compound	system	functional	Mo-O Wiberg bond order (bond to the leaving group)
the third transition state in the aqueous cleavage of the Mo-O bond of MoO2(OH)-OMoO2OH (a cluster model of MoO3) by HF2⁻	3 further explicit waters, etchant at 1 mol/L, a path on which the metal first binds the new group; at this point: Mo-O breaks	ωB97M-V/SMD//B3LYP-D4	0.05